Computed values

Crystal & Symmetry & Theory & Result \\
\hline
SbTeSe3 & P2_1/m & r²SCAN+rVV10 & interband ε2 (0.5 eV) 1.4; interband ε2 (0.75 eV) 0.70; interband ε2 (1 eV) 0.89; interband ε2 (1.25 eV) 1.4; interband ε2 (1.5 eV) 2.9; interband ε2 (2 eV) 8.2 \\
Y3Ni2Cu & P4/mmm & DFT-r2SCAN & interband ε2 (3 eV) 8.3; interband ε2 (5 eV) 12 \\